thermal ALD of WSi2 on Si-terminated tetragonal WSi2(112) from W((CH3)3CN)2(N(CH3)2)2, then SiH4, then H2 (doses: 10 Pa for 2 s then 100 Pa for 10 s then 100 Pa for 10 s, with 5 s purges) was studied in a mean-field microkinetic model on optB88-vdW//rev-vdW-DF2 (worse than guessing on published processes) (remark: this model missed its lab check; growth from the precursor alone may be false; the model has no sink for the precursor's carbon, so any that stays limits growth; saturation is unsure, as dense layers rebuild the surface; no growth of WSi2, with solid Si3N4 favoured; that may be false, as this functional puts deposition too far uphill), where its net growth per cycle of silicon at a deposition temperature of 100 °C equals 0.00 atoms/nm², its net growth per cycle of tungsten at a deposition temperature of 100 °C equals 0.00 atoms/nm², its net growth per cycle of silicon at a deposition temperature of 400 °C equals 0.00 atoms/nm² and its net growth per cycle of tungsten at a deposition temperature of 400 °C equals 0.00 atoms/nm².

Within a mean-field microkinetic model on rev-vdW-DF2 (worse than guessing on published processes), thermal AB-cycle ALD of TaSi2 (A = TaBr5, B = SiH4) on Si-terminated TaSi2(10-12) (doses: 10 Pa for 2 s then 100 Pa for 10 s, with 5 s purges) (remark: this model missed its lab check; some by-products' volatility is assumed; saturation is unsure, as dense layers rebuild the surface; self-limited growth) is found to have a net growth per cycle of silicon at a deposition temperature of 300 °C of 2.9 atoms/nm² and a net growth per cycle of tantalum at a deposition temperature of 300 °C of 1.4 atoms/nm².

Within a mean-field microkinetic model on optB88-vdW//rev-vdW-DF2 (worse than guessing on published processes), thermal ALD of TiSi2 on Si-terminated C54-TiSi2(111) from Ti(N(CH3)2)3Cp, then SiCl4, then H2 (doses: 10 Pa for 2 s then 100 Pa for 10 s then 100 Pa for 10 s, with 5 s purges) (remark: this model missed its lab check; the model has no sink for the precursor's carbon, so any that stays limits growth; saturation is unsure, as dense layers rebuild the surface; no growth of TiSi2, with solid TiN favoured; that may be false, as this functional puts deposition too far uphill) is found to have a net growth per cycle of silicon at a deposition temperature of 100 °C of 0.00 atoms/nm², a net growth per cycle of titanium at a deposition temperature of 100 °C of 0.00 atoms/nm², a net growth per cycle of silicon at a deposition temperature of 200 °C of 0.00 atoms/nm² and a net growth per cycle of titanium at a deposition temperature of 200 °C of 0.00 atoms/nm².